Computed values

r2SCAN+rVV10 run on α-cristobalite SiO2(101) with 4.9 single silanols per nm², O atom (in Cl2HOV; bonded to H and V; accepting an H bond from O) of the adsorbed product of the step O-VCl3* + H2O + H2O → O-VCl2(OH)* + HCl + H2O (earlier: VCl4 binds at O-H and loses Cl as HCl), coverage 0.61 per nm² (remark: the product may have lower forms) finished: d(O–H) = 0.97 Å, d(O–V) = 1.82 Å, H-to-acceptor distance in the hydrogen bond received from oxygen = 1.84 Å, vertical offset Δz from the highest non-H atom of the pre-adsorption surface = 1.4 Å
BEEF-vdW + harmonic transition-state theory on rescaled rev-vdW-DF2 geometries and vibrations run on inward diffusion of H at the Cu(100) surface, the most weakly bound atom of an adsorbed layer of 10.2 H atoms/nm² (6 per cell), with the others left on the surface, from its most stable site on the surface to that up to 2.15 Å deep, no tunneling (remark: not checked against measurements; metastable, as a structure with another adatom moved lies lower; a lower minimum on the outer side makes the barrier from there higher; rough, as the saddle is mainly a motion of other atoms; the saddle leads to a state with another adatom moved) finished: log₁₀(k/s⁻¹) at 200 °C = 10.3, log₁₀(k/s⁻¹) at 300 °C = 10.8, log₁₀(k/s⁻¹) at 400 °C = 11.2
r2SCAN on HSE06 geometries run on α-quartz germanium oxide [P3_121], Al_Ge–V_O pair, charge 0, spin 1/2, about C1 symmetry, nucleus: Ge with 3 O at 1.76 to 1.78 Å, with the most spin finished: nuclear quadrupole coupling constant CQ of ⁷³Ge = -9.35 MHz, net spin within the atom's Voronoi cell = 0.601 electrons
RPBE run on a single Co adatom on two layers of pseudomorphic Ni on Co(0001) (remark: not checked against measurements; the added element's arrangement is assumed) finished: activation energy for adatom hopping along the easiest direction = 0.093 eV
rev-vdW-DF2//r2SCAN+rVV10 run on amorphous Si3N4 with 4.3 NH2 and 4.3 NH per nm², reaction N-H* + SiH3(NiPr2) → N-SiH3* + HNiPr2 (first ligand exchange), A_cell = 1.16 nm² (remark: not checked against measurements; its edge-sharing tetrahedra may be unusually reactive; one patch of a glass that a learned potential made) finished: energy of reaction ΔEr (reactants and products both separated) = -0.49 eV, reaction energy ΔEr before product desorption, referenced to the separated reactants = -0.86 eV, gaseous product desorption energy = 0.37 eV
G0W0@ωB97X-D3(BJ)//ωB97X-D3(BJ) run on gaseous ZnH(OiPr), name: hydrido(isopropoxo)zinc finished: binding energy of the occupied level numbered 1 from the HOMO, degenerate sets counted once = 9.7 eV
r2SCAN meta-GGA run on Ni segregant at the N-terminated Mo(110)/TiN(111) coincidence interface, preferred site, area per solute 0.98 nm², surface cell ratio 14:13, relative rotation 0.8°, residual TiN strain 0.2% / -2.7% (remark: an idealized interface, with no sites tried inside the TiN) finished: closest Ni-Mo separation at the solute atom = 2.64 Å, closest Ni-N separation at the solute atom = 3.51 Å, Bader charge of the Ni solute = -0.50 e, atomic magnetic moment of the Ni solute, Hirshfeld partitioning = 0.00 μB, Ni solute Voronoi volume = 15.6 Å^3
RPBE//r2SCAN+rVV10 run on OH-terminated amorphous Ta2O5 (4.7 OH nm⁻²), reaction O-H* + Hf(NEtMe)4 → O-Hf(NEtMe)3* + HNEtMe (first ligand exchange), A_cell = 1.27 nm² (remark: not checked against measurements; one patch of a glass that a learned potential made) finished: energy of reaction ΔEr (reactants and products both separated) = -0.75 eV, final-state energy with the by-product desorbed, referenced to the isolated reactants (best site found) = -0.77 eV, reaction energy ΔEr before product desorption, referenced to the separated reactants = 0.18 eV, gaseous product desorption energy = -0.94 eV
rev-vdW-DF2 run on Si-terminated PtSi(011) with F at the transition state for inward diffusion, axes b < a < c, the most weakly bound atom of an adsorbed layer of 5.1 F atoms/nm² (4 per cell), with the others left on the surface, between its most stable site on the surface and that up to 2.37 Å deep (remark: the saddle leads to a state with a displaced host atom) finished: wavenumber ν̃ of the lower of two localised F modes across the path in a static lattice = 215 cm-1, ν⊥(F) (higher of two modes perpendicular to the path, fixed host) = 605 cm-1
non-spin-polarized r2SCAN+rVV10//rev-vdW-DF2 run on reaction Cu(Me-amd)* + H* → Cu* + HMe-amd* on θ-CuAl2(101), HMe-amd: N,N'-dimethylacetamidine, Me-amd: N,N'-dimethylacetamidinate (remark: the same calculation in rev-vdW-DF2 missed its lab check; these minima needn't be the lowest) finished: Ea,fwd (from the adjacent pre-TS minimum) = 1.138 eV, reverse reaction barrier, Eb,rev, from the minimum reached by downhill relaxation from the TS to the product side = 0.765 eV
r2SCAN+rVV10 run on glassy Al3O3N, reaction Al-N + H2 → Al-H + H-N of one molecule with one Al-N bond, at one 1.85 Å bond picked as typical, with the attacked Al bonded to 2 O and 2 N, and the leaving N to 4 Al at angles of 85°, 107° and 125° to the bond, before the molecule comes (remark: a learned potential made the glass) finished: net Bader charge of the aluminum atom under attack = 2.44 e, leaving N Bader charge = -2.38 e
RPBE on rescaled r2SCAN geometries run on Al (aluminium) [Fm-3m], Cu-S complex (substitutional Cu and off-center substitutional S on two Al sites), 108-site supercell, pair separation 5.08 Å, lattice-site separation 4.88 Å, no common host neighbors, S coordinated by 3 Al (remark: the same calculation in r2SCAN missed its lab check on indium's pairs in Cu and Ag; may include binding to the vacancy beside S; may not be converged with the k-mesh) finished: binding energy Eb (positive values indicate an attractive interaction) = 0.022 eV